Simulation summary

Compound; System; Theory; Remark; Net s spin on the atom (in its PAW sphere) [electrons]; Net p spin on the atom (in its PAW sphere) [electrons]; Net d spin on the atom (in its PAW sphere) [electrons]
amorphous phase of In-Ga-Zn-O with 1:3:2 cation stoichiometry; "In atom (neighbours O at 2.10, 2.11, 2.17, 2.17, 2.26 and 2.29 Å; nearest metal Ga at 2.93 Å; 5.03 Å from the defect) at an O vacancy holding one H (charge 0; as H on metal; the missing O was bonded to 1 In, 1 Ga and 1 Zn; nearest metals Zn at 1.8 Å, Ga at 1.8 Å, In at 2.5 Å, Ga at 3.1 Å and Zn at 3.2 Å)"; HSE06 on r2SCAN geometries; "a learned potential made the glass; this form is never the stable one in HSE06"; 0.003; 0.002; 0.001
amorphous InGaZnO4; "In atom (neighbours O at 2.13, 2.24, 2.27, 2.28 and 2.43 Å; nearest metal Ga at 2.98 Å; 2.12 Å from the defect) with the most spin in its sphere at an O vacancy (charge +1; the missing O was bonded to 1 In, 1 Ga and 1 Zn; nearest metals Ga at 1.8 Å, In at 2.1 Å, Zn at 2.7 Å, Zn at 3.0 Å and Ga at 3.4 Å)"; LAK on r2SCAN geometries; "a learned potential made the glass; this form is never the stable one in HSE06"; 0.087; 0.065; 0.008
gallium zinc oxide (amorphous, 1 Ga per 1 Zn); "Ga atom (neighbours O at 1.82, 1.83, 1.83 and 1.88 Å; nearest metal Ga at 3.03 Å; 2.47 Å from the defect) at interstitial H (charge 0; as H on metal; nearest metals Zn at 1.8 Å, Zn at 1.9 Å, Ga at 2.5 Å, Ga at 3.2 Å and Zn at 3.5 Å)"; HSE06 on r2SCAN geometries; "a learned potential made the glass; the structure isn't a minimum in HSE06; this form is never the stable one in HSE06"; -0.002; -0.004; -0.001
amorphous phase of In-Ga-Zn-O with 1:2:1 cation stoichiometry; "In atom (neighbours O at 2.08, 2.11, 2.12, 2.16 and 2.17 Å; nearest metal Ga at 3.16 Å; 4.88 Å from the defect) at an O vacancy holding one H (charge 0; as H on metal; the missing O was bonded to 1 In and 2 Zn; nearest metals Zn at 1.8 Å, Zn at 1.8 Å, In at 2.6 Å, Ga at 3.3 Å and Ga at 3.7 Å)"; LAK on r2SCAN geometries; "a learned potential made the glass; this form is never the stable one in HSE06"; 0.002; 0.002; 0.001